{"formula": "platinum adatom on tungsten (211)", "xc": "DFT (PBEsol)", "shortest adatom–W bond length at the global-minimum site [Å]": 2.54, "Δz from the clean surface's topmost atom, at the most stable binding site [Å]": 1.19, "net Bader charge at the lowest-energy adsorption site [e]": -0.87, "adatom spin moment magnitude (Hirshfeld) at the preferred adsorption site [μB]": 0.00}